{"compound": "a single W adatom on W(110) with Si in a quarter of its top layer", "method": "r²SCAN+rVV10", "remark": "the added element's arrangement is assumed", "energy change upon incorporation by exchange with a surface atom [eV]": -1.980}
{"compound": "gaseous Si(iBu)F3", "method": "PBE0-D3(BJ)", "Si-C internuclear separation (center-ligand) [angstrom]": 1.836, "Si-F internuclear separation (center-ligand) [angstrom]": 1.581, "IAO atomic charge at the Si centre [e]": 1.92, "QTAIM charge on the central Si [e]": 3.20}
{"compound": "neutral Ca atom interacting with a neutral Ti atom in vacuum", "system": "lowest state found, impact parameter b = 0, vs. Ecm", "method": "scalar-relativistic PBE0", "remark": "not checked against measurements", "distance of closest approach at 1000 eV [angstrom]": 0.4822, "distance of closest approach at 3000 eV [angstrom]": 0.3205}
{"compound": "clean p(2×2)-reconstructed Ge(100) surface with asymmetric (buckled) dimers after uptake of 4.7 F atoms/nm²", "system": "reaction HF(g) → F(surface) + 1/2 H2(g), A = 1.28 nm² per surface cell", "method": "RPBE//r²SCAN+rVV10", "remark": "r2SCAN+rVV10 missed its lab check on metals", "average reaction energy from zero to this coverage [eV]": -0.62}
{"compound": "non-crystalline Si₃N₄ with 4.3 surface NH₂ and 4.3 surface NH per square nanometer", "system": "reaction Mo(CO)6 → MoC6O6(NH2)* (in which the surface's Si-N bond parts, with what it took from the surface in brackets) at a full inhibitor layer of butanoic acid (bound by nPrCOOH + NH2* → C4H7O2* + NH3; 4.3 per nm²), slab cell with a surface area of 1.16 nm²", "method": "r²SCAN+rVV10", "remark": "an unconfirmed saddle; one patch of a glass that a learned potential made; the slab has a lower form", "partial charge of the reacting Si atom at the transition state from Bader analysis [e]": 3.16, "partial charge of the reacting N atom at the transition state from Bader analysis [e]": -1.62, "partial charge of the reacting C atom at the transition state from Bader analysis [e]": 0.94, "partial charge of the reacting O atom at the transition state from Bader analysis [e]": -1.29}
{"compound": "gas-phase reaction SiH3F → SiHF + H2", "method": "rev-vdW-DF2//PBE0-D3(BJ)", "remark": "not checked against measurements", "heat of reaction, ΔH, at 298 K [kJ mol⁻¹]": 185.3}
{"compound": "bare copper(111)", "system": "HfI4 adsorbed on a full inhibitor layer of pyridine (bound by pyridine → C5H4N* + ½ H2; 4.7 per nm²), less one molecule per cell,, slab cell with a surface area of 1.48 nm²", "method": "r²SCAN+rVV10", "remark": "not checked against measurements; the inhibitors move aside, over an unknown barrier", "adsorption energy for molecular (undissociated) adsorption, negative if favorable [eV]": -1.67}
{"compound": "ordered InAs₀.₂₅P₀.₇₅", "space_group": "P4̄3m", "system": "B on the P site, alloy with an ordered atomic arrangement", "method": "HSE06", "luminescence band width at 300 K for capture of an electron by the defect with charge -1 [eV]": 0.28}
{"compound": "amorphous HfO₂ with 6.7 OH per 100 Å² of surface", "system": "reaction [C4H9O3P]H* + Hf(OtBu)4 → [C4H9O3P]Hf(OtBu)3* + tBuOH (Hf(OtBu)4 = tetrakis(tert-butoxo)hafnium) at a full inhibitor layer of butylphosphonic acid (bound by BuPO3H2 + OH* → PC4H10O3* + H2O; 3.3 per nm²), less one molecule per cell,, at a gas pressure of 10 Pa, in a 1.19 nm² simulation cell", "method": "transition-state theory on ωB97M-V//r²SCAN+rVV10", "remark": "not checked against measurements; one patch of a glass that a learned potential made; other bonds change too; with estimated vibrations", "log10(k_rev/s⁻¹) at 250 °C": 7.2, "Arrhenius activation energy for product desorption into the gas phase at 250 °C [eV]": 0.78, "log10 of the first-order rate constant for desorption of the gaseous product in s⁻¹ at 250 °C": 11.6}
{"compound": "N_O in an MIM capacitor (orthorhombic Hf₀.₅Zr₀.₅O₂ insulator, TiN(111) electrodes)", "system": "mixed Ti/Zr site (3 Ti, 1 Zr), 1.1 Å from the electrode's outermost plane at interface 1, 6.3×10¹³ cm⁻²", "method": "HSE06", "remark": "one site in one model; run without spin", "Bader electron transfer from the defect to the electrode": -0.09, "atoms-in-molecules (AIM) net charge on the nitrogen atom [e]": -1.71}
{"compound": "wurtzite ZnO", "space_group": "P63mc", "system": "Sc on Zn's site, charge +1, no free-carrier scattering, 1e20 defects/cm³, 300 K, relaxation-time approximation", "method": "PBEsol (partly with r²SCAN force constants) + T-matrix and Boltzmann transport", "remark": "the same calculation in r2SCAN missed its lab check on dopants that give free carriers; the defect's scattering is probably a little low", "ν at 50% cumulative κL [THz]": 2.0, "MFP below which phonons contribute 50% of the lattice thermal conductivity [nm]": 130}
{"compound": "neutral Hg atom interacting with a neutral Bi atom in vacuum", "system": "lowest state found, impact parameter b = 0, vs. Ecm", "method": "scalar-relativistic CCSD(T)", "remark": "not checked against measurements", "distance of closest approach at 300 eV [angstrom]": 1.083}
{"compound": "disilicon dinitride oxide (Si₂N₂O)", "space_group": "Cmc2₁", "system": "B on the Si site, charge -1, C1 symmetry, local vibrational mode: the 2nd highest of 3, mostly of atoms other than the defect's B, in a phonon gap", "method": "r²SCAN", "fractional contribution to the kinetic energy of the mode from one nitrogen atom located 1.60 Å from the defect boron": 0.36, "fractional contribution to the kinetic energy of the mode from one nitrogen atom located 1.61 Å from the defect boron": 0.22, "kinetic energy distribution (KED) fraction for the B atom in the defect": 0.09, "normalised kinetic energy distribution (KED) weight of the Si atom contributing more to the mode out of 2 nearby": 0.06, "fraction of the mode's kinetic energy on a nearby Si atom (smaller contribution of 2 such atoms)": 0.05}
{"compound": "gas-phase dissociative ionization e⁻ + SnHEt2 → SnEt2⁺ + H + 2 e⁻", "method": "B2GP-PLYP-D3(BJ)//ωB97X-D3(BJ)", "remark": "not checked against measurements", "thermodynamic threshold energy at 0 K [eV]": 9.23}
{"compound": "rutile titanium(IV) oxide", "space_group": "P4₂/mnm", "system": "P on the O site", "method": "HSE06", "remark": "a charge may not be stable; the host's gap is unsure; not checked against measurements", "(+5/+4) thermodynamic transition level above the valence band edge [eV]": 3.17, "(+5/+4) thermodynamic transition level below the conduction band edge [eV]": 0.23}
{"compound": "bare platinum(111)", "system": "reaction MoOF4 → MoF4* + O*, slab cell with a surface area of 1.07 nm²", "method": "optB88-vdW//r²SCAN+rVV10", "remark": "not checked against measurements; its electronic state is in doubt", "adsorbed-product state energy with respect to the isolated reactants [eV]": 0.26}